r2SCAN ΔSCF run on wurtzite gallium mononitride (P63mc, No. 186), P_N-Be_i pair, charge +2, atom: P with 4 Ga at 2.20 to 2.23 Å, part of the defect (remark: such values missed their lab check, which had only other elements) finished: P 2p binding energy minus that of phosphorus substituting for gallium in charge state +2 = -5.32 eV, initial-state P 2p binding-energy shift with respect to the P_Ga defect with charge +2 = -4.82 eV, final-state relaxation contribution to the P 2p BE shift (reference: P on the Ga sublattice at charge +2) = -0.50 eV